At the MACE-MPA-0 (machine-learned potential) level, AgAsNa2S4 (space group Pmn2_1) shows an E_f of -0.52 eV per atom. According to rVV10, HfIn4TiZr4 (space group P4/m) (remark: doubtful: it includes the strain energy of another functional's geometry) has an E_f of -0.06 eV per atom. At the MACE-MPA-0 (machine-learned potential) level, Al6As3InSb4 (space group R3m) shows an E_f of -0.23 eV per atom. According to PET-OMat-S (machine-learned potential), Co2Pt2Fe (space group Imm2) has an E_f of -0.09 eV per atom. According to PBEsol, CdMnS2 (space group R3m) (remark: not the ground state) has an E_f of -0.50 eV per atom. At the r²SCAN level, Ni4Si4Y3 (space group Immm) shows an E_f of -0.80 eV per atom. At the r²SCAN level, AlFe2GaIr2Ti2 (space group P-4m2) shows an E_f of -0.72 eV per atom. According to RPA@r2SCAN, Cr2MoWZr2 (space group C2/m) has an E_f of -0.09 eV per atom. At the PBEsol level, BaCaGeS4 (space group P21/m) shows an E_f of -1.46 eV per atom. At the rev-vdW-DF2 level, ZrSnPtS6 (space group P3m1) shows an E_f of -0.90 eV per atom. According to SevenNet-0 (machine-learned potential), S6Sr3Te (space group C2/m) has an E_f of -1.07 eV per atom. According to r²SCAN, CeZnMg (space group P63/mmc) (remark: doubtful: it includes the strain energy of another functional's geometry) has an E_f of -0.18 eV per atom.